{"formula": "Mo3NbS7Se", "sg": "Pm", "case": "neutral Se-on-Mo antisite defect (SeMo) (next to 6 S), 24-atom cell", "xc": "HSEsol", "density of states within about 0.4 eV of the Fermi energy [states/eV per atom]": 0.108}
{"formula": "ordered Ta0.5Nb0.5WSe4", "sg": "P3m1", "case": "neutral missing W atom (VW) (site 1 of 2), 36-atom cell", "xc": "r²SCAN", "density of states within about 0.4 eV of the Fermi energy [states/eV per atom]": 0.581}
{"formula": "Co2MnGe", "sg": "Fm-3m", "case": "Al-on-Ge substitution (AlGe), 1 in 8", "xc": "r²SCAN", "substitution energy E_sub [eV]": -0.49}
{"formula": "Pd5Pt2Fe2", "sg": "C2/m", "case": "(001) facet, 7.8 Å film", "xc": "PBEsol", "average nearest-neighbor distance [angstrom]": 2.609, "extent of the slab's atomic coordinates along the surface normal [angstrom]": 6.864, "shortest interatomic distance [angstrom]": 2.588}
{"formula": "RuLiO3", "sg": "C2/m", "case": "neutral missing O atom (VO) (site 2 of 2), 30-atom cell", "xc": "r²SCAN", "mean outward relaxation of the nearest neighbours around the defect [angstrom]": 0.116, "largest host-atom relaxation distance [angstrom]": 0.267}
{"formula": "CoI2O6", "sg": "P21", "case": "(100) surface, 10.8 Å film", "xc": "PET-OMat-S (machine-learned potential)", "E_surf [J/m^2]": 0.48}
{"formula": "Zn6NiMn", "sg": "P4/mmm", "case": "neutral missing Zn atom (VZn) (site 2 of 2), 32-atom cell, from the pure elements", "xc": "LDA", "remark": "doubtful: it includes the strain energy of another functional's geometry", "defect formation energy [eV]": 2.05}
{"formula": "TlSe-type In0.5Ga0.5Se", "sg": "I4/mcm", "xc": "PBEsol", "average volume per atom [Å³/atom]": 24.8}
{"formula": "half-Heusler IrTiAs", "sg": "F-43m", "case": "Sb-on-As substitution (SbAs), 1 in 16", "xc": "evGW0@r²SCAN", "theoretical widest DOS gap near the Fermi level EF [eV]": 0.936, "theoretical E_gap (HOMO-LUMO) [eV]": 0.936}
{"formula": "TaCrB4", "sg": "P6/mmm", "case": "(11-20) surface, 4.6 Å film", "xc": "r²SCAN", "remark": "doubtful: it includes the strain energy of another functional's geometry", "E_surf [J/m^2]": 3.00}
{"formula": "ZnSnSb2", "sg": "I-42d", "case": "Pb substituting for Zn, 1 in 10", "xc": "PBEsol", "remark": "doubtful", "substitution energy E_sub [eV]": 0.99}
{"formula": "Al3CuZr3Ge2", "sg": "P-62m", "case": "neutral Al-on-Ge antisite defect (AlGe), 27-atom cell", "xc": "rev-vdW-DF2", "density of states within about 0.4 eV of the Fermi energy [states/eV per atom]": 0.401}
{"formula": "Sn2AgAuCo", "sg": "P3m1", "case": "(11-20) facet, 4.3 Å film", "xc": "LDA", "net spin moment [μ_B/atom]": 0.07}
{"formula": "Sn3Pd12Mo", "sg": "P4/mmm", "case": "neutral missing Sn atom (VSn) (site 2 of 2), 32-atom cell, from the pure elements", "xc": "SevenNet-0 (machine-learned potential)", "defect formation energy [eV]": 2.85}
{"formula": "Sc2PtPd", "sg": "Fm-3m", "case": "(110) surface, 11.5 Å film", "xc": "HSE06", "density of states within about 0.2 eV of the Fermi energy [states/eV per atom]": 0.485}
{"formula": "ordered In0.75Ga0.25As0.625Sb0.375", "sg": "Pm", "case": "Ge-on-Sb substitution (GeSb) (next to 1 Ga and 3 In), 1 in 6", "xc": "HSE06", "theoretical E_gap (HOMO-LUMO) [eV]": 0.000}